| crystal | case | functional | remark | E<sub>a</sub> (forward) [eV] |
|---|---|---|---|---|
| an O vacancy near the interface of SiO2 on Si(001) (model 3) | 5.7 Å into the amorphous SiO2 from interface 1, total charge 0, reaction: Si-Si + NH3 → Si-NH2 + H-Si | DFT (r2SCAN) | one path at one site in one model; an end point may not be fully relaxed; may include a change elsewhere in the stack; more than one step, with one saddle converged; the path dips below its start; not checked against measurements | 1.11 |